Calculations on hexagonal TaW$_{2}$CN$_{2}$ in P$\bar{6}$m2 with r2SCAN yield a basal-plane resistivity due to electron-phonon scattering at room temperature of 17.67 μΩ-cm, a phonon-limited electrical resistivity ρ$_{c}$ at room temperature of 16.79 μΩ-cm, an electron-phonon coupling strength λ of 0.383 and an electronic mean free path ℓ at room temperature of 7.972 nm.

With PBEsol, we obtain for NiAs-type PdSb a basal-plane resistivity due to electron-phonon scattering at room temperature of 13.83 μΩ-cm, a phonon-limited electrical resistivity ρ$_{c}$ at room temperature of 15.93 μΩ-cm, an electron-phonon coupling strength λ of 0.518 and an electronic mean free path ℓ at room temperature of 7.615 nm.